Computed values

monoclinic FePdAs [Pm] / r2SCAN / ρ_calc 8.54 g/cm³ / formation energy ΔEcp relative to the most competing phases 157 meV per atom / cohesion energy 3.96 eV/atom / electronic density of states at the Fermi level N(EF) 0.21 per eV per atom
hexagonal Ni₃Ga₂Ge [P6/mmm] / r2SCAN / ρ_calc 7.77 g/cm³ / cohesion energy 4.29 eV/atom / electronic density of states at the Fermi level N(EF) 0.455 per eV per atom
monoclinic ZrMo₂O₆ [P2₁/c] / r2SCAN / ρ_calc 6.04 g/cm³ / cohesion energy 6.39 eV/atom / electronic density of states at the Fermi level N(EF) 0.139 per eV per atom
orthorhombic Ti₂VN₃ [Immm] / r2SCAN / ρ_calc 5.59 g/cm³ / formation energy ΔEcp relative to the most competing phases 22 meV per atom / cohesion energy 6.46 eV/atom / electronic density of states at the Fermi level N(EF) 0.48 per eV per atom
trigonal Cr₅Te₈ [P-3m1] / r2SCAN / ρ_calc 6.30 g/cm³ / formation energy ΔEcp relative to the most competing phases 12 meV per atom / cohesion energy 3.17 eV/atom / electronic density of states at the Fermi level N(EF) 0.32 per eV per atom
rhombohedral IrAg [R-3m] / r2SCAN / ρ_calc 16.03 g/cm³ / formation energy ΔEcp relative to the most competing phases 353 meV per atom / cohesion energy 4.64 eV/atom / electronic density of states at the Fermi level N(EF) 0.79 per eV per atom
cubic CsTlGe₂Te₃ [P2₁3] / r2SCAN+rVV10 / ρ_calc 5.41 g/cm³ / formation energy ΔEcp relative to the most competing phases 142 meV per atom / cohesion energy 2.98 eV/atom
ZnCr2ZrSe6 [Cm] / r2SCAN+rVV10 / ρ_calc 5.49 g/cm³ / formation energy ΔEcp relative to the most competing phases 35 meV per atom / cohesion energy 4.18 eV/atom / electronic density of states at the Fermi level N(EF) 0.09 per eV per atom
trigonal CoRhZrTe₆ [P-31m] / r2SCAN+rVV10 / ρ_calc 7.36 g/cm³ / formation energy ΔEcp relative to the most competing phases 32 meV per atom / cohesion energy 4.08 eV/atom / electronic density of states at the Fermi level N(EF) 0.48 per eV per atom
monoclinic KNa₂AcBi₂Se₆ [C2/m] / r2SCAN+rVV10 / ρ_calc 5.75 g/cm³ / formation energy ΔEcp relative to the most competing phases 18 meV per atom / cohesion energy 3.61 eV/atom
trigonal Hf₂Mo₂N [P3] / r2SCAN / ρ_calc 12.03 g/cm³ / formation energy ΔEcp relative to the most competing phases 61 meV per atom / cohesion energy 6.57 eV/atom / electronic density of states at the Fermi level N(EF) 0.40 per eV per atom
triclinic InRhTiO₅ [P-1] / r2SCAN / ρ_calc 6.31 g/cm³ / formation energy ΔEcp relative to the most competing phases 25 meV per atom / cohesion energy 5.42 eV/atom
monoclinic SrTi₂H₆ [P2₁/c] / r2SCAN / ρ_calc 3.46 g/cm³ / formation energy ΔEcp relative to the most competing phases 54 meV per atom / cohesion energy 3.33 eV/atom / electronic density of states at the Fermi level N(EF) 0.27 per eV per atom
cubic Ga₄As₃N [P-43m] / r2SCAN / ρ_calc 5.54 g/cm³ / formation energy ΔEcp relative to the most competing phases 221 meV per atom / cohesion energy 3.38 eV/atom / electronic density of states at the Fermi level N(EF) 0.05 per eV per atom
BAsF6 [P63/mmc] / r2SCAN+rVV10 / ρ_calc 2.75 g/cm³ / formation energy ΔEcp relative to the most competing phases 257 meV per atom / cohesion energy 4.23 eV/atom
RuAl2Si [Cmcm] / r2SCAN / ρ_calc 5.18 g/cm³ / formation energy ΔEcp relative to the most competing phases 70 meV per atom / cohesion energy 5.04 eV/atom / electronic density of states at the Fermi level N(EF) 0.33 per eV per atom